Computed values

Compound; Space group; Theory; Range-separation parameter [Å⁻¹]
BaZnOS; Cmcm; a fit to the RPA's screening (on r2SCAN's bands); 1.32
zinc-blende aluminum arsenide; -; a fit to the RPA's screening (on r2SCAN's bands); 1.17
yttrium borate (YBO₃); Cmcm, No. 63; a fit to the RPA's screening (on r2SCAN's bands); 1.46
Sn₂Be₂As₃P; C2, No. 5; a fit to the RPA's screening (on r2SCAN's bands); 1.21